Relaxed structures from a DFT study of N on O's site near the interface of SiO2 on the polar faces of Al0.25Ga0.75N

They can include metastable forms and reference structures, such as a clean host or a free molecule. Learned potentials proposed many of the starting structures, and made any amorphous part.

A periodic cell (Al20Ga59H6N76O72Si33, charge +3), relaxed in r2SCAN:
266
Lattice="11.4786 0 0 -0.4415 11.4701 0 0.8757 -0.6175 24.9292" pbc="T T T"
N 8.6 7.17 0.484
N 4.648 11.012 0.585
N 9.433 4.121 0.68
N 6.263 4.931 0.705
N 0.188 6.445 0.709
N 5.506 7.89 0.657
N 2.392 8.638 0.739
N 1.937 0.374 0.831
N 7.261 1.886 0.826
N 1.078 3.374 0.826
N 3.264 5.787 0.822
N 10.844 9.542 0.843
N 7.848 10.285 0.844
N 10.427 1.093 0.911
N 4.186 2.696 0.953
Ga 6.847 0.063 1.337
Ga 3.793 0.835 1.327
Ga 11.182 4.672 1.333
Ga 8.096 5.398 1.265
Ga 10.351 7.708 1.299
Ga 7.307 8.481 1.33
Ga 4.274 9.274 1.342
Al 1.115 10.054 1.322
Al 0.643 1.625 1.448
Ga 9.064 2.351 1.405
Ga 2.821 3.95 1.434
Al 5.046 6.178 1.419
Al 9.55 10.826 1.446
Ga 5.965 3.173 1.469
Ga 1.838 6.905 1.595
N 8.08 5.433 3.237
N 1.169 9.957 3.219
N 6.826 0.067 3.286
N 3.779 0.834 3.286
N 0.681 1.621 3.31
N 9.024 2.375 3.341
N 11.214 4.671 3.283
N 5.048 6.198 3.304
N 10.326 7.704 3.255
N 7.209 8.458 3.266
N 4.175 9.195 3.284
N 9.503 10.768 3.314
N 5.966 3.196 3.382
N 2.853 3.982 3.363
N 1.986 6.968 3.462
Ga 2.002 0.317 3.904
Ga 10.378 1.1 3.943
Ga 9.436 4.177 3.934
Al 6.372 4.953 3.942
Ga 8.56 7.202 3.928
Al 5.49 7.954 3.926
Ga 10.836 9.487 3.905
Ga 7.715 10.258 3.932
Ga 7.258 1.856 3.969
Ga 4.178 2.639 3.95
Ga 1.074 3.411 3.963
Al 3.322 5.702 3.992
Ga 0.154 6.436 3.99
Al 2.433 8.751 3.967
Ga 4.634 11.019 3.953
N 1.983 0.324 5.839
N 6.374 4.951 5.83
N 5.465 8.002 5.817
N 10.825 9.494 5.841
N 10.366 1.093 5.873
N 7.235 1.819 5.901
N 4.162 2.631 5.886
N 1.037 3.426 5.892
N 9.486 4.192 5.879
N 3.287 5.727 5.87
N 0.212 6.425 5.924
N 8.569 7.225 5.872
N 2.452 8.727 5.866
N 7.671 10.29 5.883
N 4.647 10.991 5.902
Al 6.815 0.07 6.503
Ga 3.745 0.825 6.501
Ga 0.66 1.603 6.499
Ga 9.024 2.375 6.472
Ga 5.944 3.164 6.506
Ga 2.825 3.927 6.489
Al 11.221 4.665 6.497
Ga 8.126 5.438 6.54
Ga 5.066 6.221 6.548
Al 1.972 6.96 6.464
Ga 10.341 7.733 6.509
Ga 7.225 8.49 6.529
Al 4.193 9.239 6.492
Ga 1.1 10.022 6.502
Ga 9.478 10.764 6.474
N 6.805 0.087 8.395
N 3.712 0.87 8.449
N 0.69 1.559 8.44
N 9.019 2.365 8.391
N 2.846 3.897 8.419
N 11.221 4.646 8.378
N 1.967 6.941 8.359
N 4.224 9.215 8.393
N 9.484 10.75 8.408
N 5.905 3.207 8.457
N 8.077 5.423 8.491
N 5.104 6.226 8.528
N 10.319 7.76 8.45
N 7.179 8.463 8.489
N 1.106 10.082 8.456
Ga 2.423 8.744 8.945
Ga 10.351 1.083 9.005
Ga 7.249 1.888 9.04
Al 4.157 2.654 8.962
Ga 9.453 4.143 9.047
Ga 0.161 6.444 8.975
Ga 7.706 10.267 9.029
Ga 4.6 11.027 9.049
Al 2 0.355 9.086
Ga 1.071 3.366 9.067
Ga 3.315 5.666 9.058
Ga 8.558 7.219 9.128
Ga 10.824 9.527 9.121
Al 6.357 4.929 9.158
Al 5.462 7.991 9.181
N 4.109 2.722 10.798
N 10.332 1.102 10.906
N 0.183 6.482 10.905
N 2.397 8.671 10.867
N 7.735 10.272 10.94
N 2.027 0.384 11.032
N 7.287 1.898 10.986
N 1.012 3.296 11.018
N 9.469 4.085 10.96
N 3.235 5.707 11.042
N 4.561 11.011 11.026
N 6.342 4.915 11.12
N 8.569 7.224 11.071
N 10.867 9.572 11.127
Al 1.912 6.947 11.218
N 5.378 8.062 11.165
Ga 6.818 0.094 11.526
Ga 3.841 0.991 11.55
Al 0.581 1.518 11.605
Al 9.044 2.347 11.592
Ga 5.853 3.066 11.594
Ga 11.228 4.665 11.56
Ga 1.229 10.043 11.631
Ga 9.461 10.819 11.603
Ga 2.784 3.885 11.653
Ga 8.17 5.395 11.682
Ga 7.242 8.524 11.705
Al 3.976 9.325 11.67
Ga 5 6.209 11.838
Ga 10.36 7.729 11.76
O 5.099 1.932 13.012
O 2.661 9.743 13.091
O 11.728 0.926 13.214
H 2.772 3.787 13.186
O 6.948 -0.113 13.289
O 9.33 2.118 13.28
O 11.383 5.142 13.296
H 10.505 7.85 13.295
O 8.697 5.193 13.393
O 7.573 8.879 13.464
O 4.973 6.057 13.659
O 9.098 11.019 13.741
Si 10.311 1.063 13.995
Si 7.515 10.375 14.045
Si 10.082 5.218 14.231
Si 5.2 2.252 14.625
O 3.226 7.691 14.659
Si 2.948 9.275 14.675
O 6.364 3.4 14.764
O 4.341 10.04 14.899
Si 4.106 6.353 14.993
O 3.7 2.684 15.053
O 2.972 5.202 15.23
O 10.04 6.558 15.174
O 10.155 3.997 15.267
O 5.614 1.006 15.541
O 10.62 1.441 15.53
O 6.899 10.432 15.545
O 1.145 3.214 15.691
O 1.744 9.58 15.708
Si 2.685 3.708 15.791
Si 5.359 10.902 15.813
O 7.712 5.555 15.876
Si 11.066 2.934 16.048
Si 7.097 4.037 16.079
Si 8.872 6.656 16.288
O 4.989 6.551 16.377
O 8.504 8.238 16.5
O 10.717 9.718 16.527
O 8.124 2.98 16.751
Si 0.763 9.389 17.003
O 5.902 4.234 17.158
O 3.05 3.689 17.345
Si 9.315 9.402 17.305
O 4.88 10.58 17.309
O 10.618 3.053 17.608
O 0.786 7.868 17.624
O 8.437 10.73 17.634
Si 5.535 5.716 17.698
O 9.407 6.173 17.741
Si 9.057 2.941 18.093
O 1.242 10.463 18.144
O 6.866 6.236 18.532
Si 3.035 4.574 18.676
O 1.71 5.513 18.703
Si 5.289 -0.319 18.808
O 4.327 5.556 18.759
O 9.775 8.906 18.789
O 4.346 0.998 18.937
O 8.905 1.564 18.905
Si 8.39 5.747 18.931
Si 8.362 0.056 18.969
Si 1.255 7.042 18.953
O 8.552 4.139 19.078
O 6.78 0.12 19.174
O 2.578 7.859 19.419
Si 1.503 -0.439 19.663
O 4.36 9.891 19.726
O 3.127 3.429 19.808
O 1.976 1.083 19.896
Si 3.41 1.847 19.967
O 11.593 6.938 20.136
Si 9.814 9.819 20.135
O 11.011 10.896 20.125
O 8.918 6.44 20.301
Si 3.133 9.052 20.326
O 8.477 10.703 20.261
O 1.933 10.088 20.665
Si 10.224 7.123 20.973
O 9.992 8.697 21.275
O 4.182 1.812 21.388
O 3.486 8.338 21.757
O 5.988 0.042 22.242
O 10.246 6.472 22.528
Si 5.17 1.38 22.552
O 1.204 7.451 23.05
Si 2.547 8.324 23.044
O 6.014 2.656 23.186
O 5.915 8.502 23.161
O 8.903 4.044 23.315
O 11.586 4.196 23.321
O 2.768 5.048 23.279
O 1.589 0.735 23.425
O 10.263 1.84 23.395
O 5.318 5.873 23.409
O 7.618 6.148 23.374
Ga 6.004 10.313 23.5
Ga 1.062 5.682 23.626
O 8.655 8.278 23.552
O 2.378 9.824 23.601
O 10.372 10.258 23.605
O 7.756 10.807 23.578
O 4.153 0.796 23.743
Ga 7.145 4.016 23.703
Si 9.139 6.742 23.668
Si 10.291 3.385 23.794
Si 6.336 7.126 23.805
Ga 11.337 0.502 23.859
Si 2.822 -0.071 24.004
Si 8.898 9.802 24.003
Si 3.888 5.737 24.129
N 3.417 7.51 24.382
H 8.165 1.238 24.73
H 1.972 2.751 24.73
H 11.646 8.982 24.749
H 5.116 2.156 24.869

A periodic cell (Al20Ga59H6N76O72Si33, net moment 1 μB), relaxed in r2SCAN:
266
Lattice="11.4786 0 0 -0.4415 11.4701 0 0.8757 -0.6175 24.9292" pbc="T T T"
N 8.59 7.196 0.481
N 5.488 7.915 0.649
N 4.649 11.025 0.573
N 9.423 4.147 0.667
N 6.246 4.953 0.707
N 0.18 6.468 0.701
N 1.922 0.378 0.839
N 7.253 1.91 0.822
N 1.07 3.39 0.823
N 3.257 5.808 0.841
N 2.409 8.674 0.806
N 10.828 9.568 0.839
N 7.84 10.319 0.836
N 10.421 1.123 0.912
N 4.17 2.712 0.947
Ga 6.826 0.083 1.335
Ga 3.789 0.843 1.316
Ga 11.177 4.701 1.324
Ga 8.079 5.424 1.261
Ga 10.342 7.729 1.29
Ga 7.28 8.509 1.322
Ga 4.204 9.281 1.33
Al 1.121 10.034 1.315
Ga 9.052 2.381 1.403
Ga 2.814 3.986 1.431
Al 5.032 6.208 1.421
Al 9.543 10.849 1.446
Al 0.643 1.642 1.451
Ga 5.951 3.195 1.465
Ga 1.832 6.977 1.582
N 8.07 5.454 3.235
N 10.318 7.725 3.25
N 1.159 9.975 3.225
N 6.817 0.094 3.284
N 3.772 0.853 3.28
N 0.674 1.642 3.31
N 9.015 2.4 3.337
N 11.205 4.69 3.277
N 5.041 6.224 3.309
N 7.199 8.485 3.264
N 4.173 9.22 3.302
N 9.494 10.791 3.311
N 5.954 3.22 3.38
N 2.846 4.001 3.363
N 1.976 6.987 3.467
Ga 1.996 0.331 3.898
Ga 10.369 1.123 3.94
Ga 4.167 2.656 3.947
Ga 9.428 4.203 3.932
Al 6.361 4.977 3.939
Ga 8.551 7.226 3.92
Al 5.479 7.985 3.927
Ga 10.83 9.506 3.901
Ga 7.704 10.282 3.929
Ga 4.626 11.031 3.95
Ga 7.248 1.879 3.966
Ga 1.067 3.434 3.959
Al 3.309 5.727 3.987
Ga 0.152 6.457 3.982
Al 2.431 8.768 3.963
N 1.976 0.344 5.836
N 6.366 4.97 5.828
N 5.458 8.021 5.82
N 10.813 9.513 5.839
N 10.358 1.114 5.87
N 7.226 1.841 5.901
N 4.154 2.65 5.886
N 1.028 3.446 5.889
N 9.479 4.211 5.878
N 3.28 5.744 5.868
N 0.204 6.441 5.921
N 8.558 7.245 5.867
N 2.445 8.745 5.867
N 7.66 10.313 5.882
N 4.64 11.014 5.905
Al 6.805 0.093 6.502
Ga 3.736 0.845 6.5
Ga 0.652 1.624 6.495
Ga 9.016 2.396 6.471
Ga 5.934 3.186 6.508
Ga 2.816 3.948 6.489
Al 11.212 4.684 6.497
Ga 8.118 5.459 6.541
Ga 5.057 6.24 6.547
Al 1.963 6.977 6.457
Ga 10.33 7.748 6.504
Ga 7.218 8.51 6.528
Al 4.186 9.259 6.486
Ga 1.091 10.04 6.493
Ga 9.468 10.785 6.471
N 6.794 0.111 8.394
N 0.68 1.578 8.437
N 9.009 2.386 8.39
N 2.838 3.913 8.419
N 11.212 4.66 8.374
N 1.959 6.955 8.351
N 10.308 7.771 8.441
N 4.216 9.233 8.389
N 1.096 10.099 8.447
N 9.471 10.771 8.404
N 3.7 0.888 8.451
N 5.894 3.229 8.461
N 8.066 5.441 8.492
N 5.095 6.245 8.531
N 7.17 8.482 8.487
Ga 2.413 8.759 8.932
Ga 10.34 1.105 8.998
Ga 7.24 1.91 9.04
Al 4.146 2.674 8.966
Ga 0.149 6.46 8.973
Ga 7.691 10.285 9.021
Ga 4.592 11.045 9.045
Al 1.985 0.37 9.075
Ga 1.061 3.387 9.073
Ga 9.445 4.163 9.051
Ga 3.305 5.683 9.06
Ga 8.547 7.238 9.132
Ga 10.808 9.539 9.104
Al 6.35 4.951 9.164
Al 5.457 8.009 9.176
N 4.11 2.727 10.799
N 10.326 1.123 10.904
N 0.182 6.486 10.898
N 2.39 8.686 10.856
N 7.72 10.291 10.938
N 2.008 0.388 11.022
N 7.282 1.915 10.989
N 1.017 3.308 11.019
N 9.457 4.103 10.962
N 3.229 5.722 11.045
N 4.554 11.024 11.03
N 6.336 4.936 11.127
N 8.565 7.236 11.07
N 10.849 9.573 11.099
Al 1.904 6.959 11.214
N 5.373 8.078 11.161
Ga 6.814 0.112 11.526
Ga 3.821 0.998 11.527
Ga 9.461 10.83 11.55
Al 0.575 1.538 11.594
Al 9.043 2.368 11.581
Ga 5.847 3.083 11.589
Ga 11.223 4.675 11.555
Ga 1.203 10.042 11.6
Ga 2.777 3.893 11.676
Ga 8.181 5.407 11.687
Ga 7.247 8.535 11.694
Al 3.971 9.331 11.66
Ga 4.993 6.223 11.829
Ga 10.357 7.739 11.768
O 5.115 1.981 13.037
O 2.693 9.711 13.096
O 11.725 0.967 13.216
H 2.828 3.801 13.195
O 6.945 -0.087 13.297
O 9.312 2.132 13.278
O 11.383 5.147 13.298
H 10.547 7.85 13.284
O 8.681 5.251 13.412
O 7.563 8.898 13.463
O 4.963 6.106 13.667
O 9.096 11.038 13.768
Si 10.302 1.082 13.985
Si 7.519 10.394 14.035
Si 10.073 5.247 14.217
Si 5.218 2.284 14.639
Si 2.962 9.297 14.683
O 6.369 3.443 14.796
O 3.238 7.718 14.768
O 4.335 10.091 14.927
Si 4.125 6.374 15.016
O 3.725 2.689 15.115
O 10.062 6.565 15.202
O 10.149 4.016 15.261
O 2.999 5.22 15.273
O 10.62 1.464 15.525
O 6.909 10.442 15.546
O 5.658 1.043 15.559
O 1.154 3.235 15.696
O 1.741 9.621 15.701
Si 2.697 3.722 15.809
Si 5.38 10.935 15.818
O 7.722 5.576 15.929
Si 11.067 2.959 16.029
Si 7.111 4.06 16.106
Si 8.9 6.671 16.301
O 5.029 6.558 16.394
O 8.514 8.252 16.519
O 10.723 9.743 16.534
O 8.134 2.993 16.77
Si 0.773 9.418 16.999
O 5.924 4.239 17.203
Si 9.32 9.425 17.309
O 4.912 10.616 17.322
O 3.031 3.704 17.375
O 10.635 3.072 17.601
O 0.807 7.9 17.631
O 8.44 10.752 17.641
Si 5.559 5.73 17.718
O 9.428 6.201 17.764
Si 9.081 2.964 18.099
O 1.252 10.497 18.135
O 6.88 6.253 18.562
Si 3.047 4.601 18.695
O 1.731 5.55 18.725
Si 5.304 -0.295 18.823
O 4.34 5.583 18.769
O 9.785 8.936 18.791
O 4.36 1.023 18.949
O 8.929 1.586 18.915
Si 8.41 5.774 18.948
Si 8.376 0.081 18.98
Si 1.262 7.079 18.971
O 8.58 4.163 19.088
O 6.795 0.153 19.19
O 2.567 7.907 19.454
Si 1.515 -0.395 19.65
O 4.369 9.911 19.726
O 3.161 3.462 19.833
O 1.97 1.138 19.853
Si 3.417 1.872 19.979
O 11.578 6.948 20.119
Si 9.835 9.845 20.14
O 11.021 10.933 20.105
O 8.92 6.48 20.31
O 8.494 10.725 20.266
Si 3.139 9.095 20.368
O 1.957 10.164 20.66
Si 10.233 7.144 20.995
O 10.03 8.727 21.272
O 4.156 1.793 21.405
O 3.499 8.399 21.786
O 5.969 0.014 22.219
O 10.227 6.484 22.524
Si 5.161 1.35 22.564
O 1.212 7.429 22.948
Si 2.573 8.273 23.1
O 6.005 8.502 23.09
O 6.01 2.62 23.18
O 8.862 4.034 23.303
O 11.558 4.247 23.303
O 2.79 5.012 23.301
O 1.6 0.728 23.411
O 10.287 1.88 23.365
O 5.34 5.815 23.417
O 7.622 6.196 23.375
O 8.718 8.326 23.537
Ga 6 10.295 23.501
Ga 1.097 5.701 23.624
O 2.33 9.789 23.631
O 10.364 10.318 23.586
O 7.748 10.834 23.556
O 4.15 0.751 23.745
Ga 7.092 4.052 23.7
Si 9.134 6.783 23.675
Si 10.273 3.423 23.783
Si 6.3 7.128 23.803
Ga 11.347 0.546 23.872
Si 2.808 -0.104 24.014
Si 8.899 9.847 24
Si 3.881 5.778 24.145
N 3.488 7.493 24.358
H 8.148 1.265 24.727
H 1.976 2.772 24.727
H 11.64 9.009 24.745
H 5.103 2.177 24.863

A periodic cell (Al20Ga59H6N76O72Si33, charge +5), relaxed in r2SCAN:
266
Lattice="11.4786 0 0 -0.4415 11.4701 0 0.8757 -0.6175 24.9292" pbc="T T T"
N 8.569 7.19 0.483
N 5.474 7.912 0.644
N 4.631 11.024 0.565
N 9.407 4.144 0.67
N 6.23 4.951 0.706
N 0.166 6.462 0.702
N 1.914 0.378 0.825
N 7.237 1.908 0.814
N 1.055 3.388 0.821
N 3.236 5.8 0.843
N 2.397 8.664 0.796
N 10.813 9.556 0.832
N 7.821 10.31 0.838
N 10.407 1.118 0.909
N 4.153 2.707 0.939
Ga 8.063 5.415 1.236
Ga 6.811 0.079 1.3
Ga 3.772 0.84 1.289
Ga 11.162 4.694 1.304
Ga 10.328 7.722 1.268
Ga 7.262 8.505 1.299
Ga 4.189 9.278 1.298
Al 1.109 10.03 1.278
Al 0.63 1.637 1.428
Ga 9.038 2.373 1.376
Ga 5.934 3.189 1.441
Ga 2.798 3.979 1.413
Al 5.011 6.203 1.403
Al 9.53 10.843 1.419
Ga 1.817 6.971 1.566
N 8.058 5.447 3.225
N 10.306 7.716 3.246
N 1.143 9.97 3.211
N 6.804 0.086 3.269
N 3.758 0.847 3.273
N 0.661 1.636 3.303
N 9.001 2.391 3.326
N 11.193 4.683 3.278
N 5.026 6.216 3.301
N 7.19 8.475 3.252
N 4.16 9.216 3.287
N 9.484 10.783 3.3
N 5.939 3.208 3.37
N 2.833 3.99 3.363
N 1.961 6.978 3.467
Ga 1.982 0.323 3.857
Ga 10.354 1.117 3.899
Ga 7.235 1.869 3.928
Ga 4.154 2.647 3.915
Ga 1.055 3.425 3.929
Ga 9.413 4.192 3.893
Al 6.348 4.968 3.902
Ga 8.538 7.218 3.885
Al 5.467 7.979 3.886
Al 2.42 8.763 3.925
Ga 10.818 9.5 3.862
Ga 7.692 10.276 3.882
Ga 4.615 11.024 3.909
Al 3.296 5.717 3.958
Ga 0.138 6.451 3.953
N 1.962 0.335 5.822
N 6.356 4.958 5.808
N 5.45 8.014 5.795
N 10.798 9.503 5.829
N 10.343 1.106 5.852
N 7.219 1.833 5.883
N 4.142 2.64 5.888
N 1.02 3.435 5.887
N 9.465 4.199 5.861
N 3.27 5.732 5.867
N 0.188 6.435 5.927
N 8.548 7.236 5.859
N 2.433 8.739 5.853
N 7.651 10.306 5.86
N 4.63 11.008 5.888
Ga 3.726 0.826 6.448
Ga 0.634 1.609 6.441
Ga 9.003 2.386 6.43
Ga 2.805 3.933 6.445
Al 11.193 4.669 6.446
Al 1.953 6.976 6.403
Al 4.178 9.253 6.434
Ga 1.08 10.029 6.432
Ga 9.452 10.781 6.417
Al 6.797 0.086 6.456
Ga 5.932 3.173 6.453
Ga 8.108 5.443 6.483
Ga 5.06 6.237 6.481
Ga 10.314 7.743 6.458
Ga 7.205 8.51 6.468
N 1.958 6.955 8.342
N 6.793 0.102 8.371
N 3.687 0.863 8.44
N 0.658 1.564 8.418
N 9.002 2.377 8.376
N 5.893 3.214 8.435
N 2.827 3.901 8.444
N 11.194 4.642 8.355
N 4.209 9.222 8.357
N 1.08 10.083 8.421
N 9.462 10.766 8.384
N 8.055 5.422 8.462
N 5.103 6.243 8.497
N 10.296 7.759 8.464
N 7.158 8.483 8.453
Al 4.164 2.638 8.876
Ga 3.325 5.704 8.939
Ga 0.159 6.432 8.87
Ga 2.415 8.773 8.879
Al 1.96 0.35 9.011
Ga 10.32 1.094 8.969
Ga 7.236 1.898 8.998
Ga 1.017 3.36 8.98
Ga 9.422 4.149 9.011
Ga 8.49 7.216 9.031
Ga 10.802 9.557 9.01
Ga 7.683 10.279 8.978
Ga 4.599 11.024 8.977
Al 6.342 4.934 9.103
Al 5.453 8.009 9.121
N 4.129 2.676 10.765
N 2.399 8.684 10.819
N 10.325 1.103 10.895
N 9.46 4.104 10.948
N 0.202 6.465 10.86
N 7.719 10.285 10.906
N 1.968 0.351 10.982
N 7.281 1.909 10.972
N 1.016 3.305 11.046
N 3.252 5.717 11.036
N 8.524 7.212 11.036
N 4.557 11.004 10.999
N 6.33 4.922 11.084
Al 1.929 6.964 11.118
N 5.38 8.076 11.125
Ga 2.787 3.903 11.201
N 10.847 9.541 11.177
Ga 10.318 7.72 11.281
Ga 3.767 0.919 11.357
Ga 6.814 0.104 11.485
Ga 11.204 4.675 11.531
Al 0.562 1.504 11.582
Al 9.043 2.357 11.554
Ga 5.87 3.081 11.559
Ga 8.155 5.375 11.644
Al 3.98 9.315 11.634
Ga 1.228 10.01 11.596
Ga 9.433 10.829 11.563
Ga 7.228 8.556 11.672
Ga 5.044 6.239 11.787
O 5.069 2.162 13.066
O 2.682 9.68 13.083
O 11.752 1.004 13.227
O 6.934 -0.057 13.27
O 9.362 2.223 13.262
O 11.315 5.272 13.271
O 8.612 5.292 13.412
O 7.634 8.935 13.42
O 5.082 6.207 13.618
O 9.093 11.102 13.724
Si 10.317 1.134 13.972
Si 7.523 10.429 14.005
Si 9.999 5.181 14.16
Si 5.351 2.249 14.63
O 3.162 7.631 14.723
Si 2.944 9.235 14.675
O 6.376 3.454 14.893
O 3.12 5.051 14.898
Si 4.165 6.359 14.925
O 4.353 9.974 14.919
O 9.988 6.652 15.171
O 3.7 2.524 15.31
O 10.176 4.109 15.316
O 5.597 0.961 15.522
O 10.609 1.52 15.516
H 10.85 6.968 15.493
O 6.918 10.436 15.514
O 1.143 3.275 15.698
O 1.726 9.592 15.682
Si 2.64 3.83 15.807
Si 5.377 10.839 15.824
O 7.715 5.607 15.882
H 3.615 1.81 15.969
Si 11.044 2.984 16.077
Si 7.123 4.086 16.2
O 4.956 6.479 16.363
Si 8.748 6.745 16.392
O 8.467 8.323 16.519
O 10.699 9.723 16.483
O 8.183 3.043 16.804
Si 0.753 9.432 17.001
O 3.085 3.97 17.3
O 5.948 4.271 17.286
Si 9.306 9.503 17.324
O 4.898 10.586 17.319
O 10.65 3.113 17.638
O 0.757 7.884 17.575
O 8.44 10.836 17.625
O 9.425 6.235 17.748
Si 5.539 5.772 17.755
O 1.21 10.516 18.119
Si 9.097 3.003 18.172
O 6.907 6.337 18.489
Si 3.053 4.703 18.744
O 1.719 5.607 18.749
Si 5.286 -0.272 18.818
O 4.326 1.049 18.849
O 4.355 5.672 18.836
O 9.773 8.989 18.784
Si 8.358 0.127 18.996
O 8.935 1.63 18.964
Si 8.412 5.833 18.983
Si 1.234 7.137 18.978
O 6.773 0.218 19.137
O 8.583 4.227 19.11
O 2.533 8 19.386
Si 1.484 -0.36 19.65
O 3.162 3.466 19.745
O 4.349 9.964 19.741
O 1.962 1.169 19.807
Si 3.418 1.879 19.943
O 11.425 -0.48 20.083
O 11.552 7.008 20.109
Si 9.812 9.89 20.154
O 8.908 6.565 20.311
O 8.452 10.741 20.261
Si 3.113 9.138 20.369
O 1.924 10.201 20.655
Si 10.231 7.198 21.028
O 4.19 1.801 21.341
O 10.026 8.78 21.284
O 3.458 8.395 21.759
O 5.971 0.037 22.211
Si 5.157 1.372 22.547
O 10.214 6.498 22.524
O 1.193 7.421 22.946
Si 2.554 8.265 23.093
O 5.97 8.497 23.083
O 5.983 2.655 23.172
O 8.844 4.053 23.316
O 11.537 4.245 23.306
O 2.775 4.995 23.292
O 1.577 0.724 23.401
O 10.249 1.874 23.375
O 5.336 5.788 23.429
O 7.6 6.187 23.366
O 8.686 8.315 23.538
Ga 5.985 10.295 23.475
Ga 1.087 5.69 23.612
O 2.325 9.783 23.633
O 10.35 10.306 23.604
O 7.73 10.831 23.567
O 4.126 0.772 23.71
Ga 7.068 4.076 23.689
Si 9.111 6.774 23.674
Si 10.251 3.42 23.778
Si 6.278 7.125 23.792
Ga 11.325 0.543 23.855
Si 2.795 -0.1 23.992
Si 8.88 9.837 23.998
Si 3.865 5.76 24.136
N 3.478 7.48 24.347
H 8.135 1.266 24.718
H 1.96 2.771 24.724
H 11.62 8.998 24.737
H 5.082 2.173 24.854
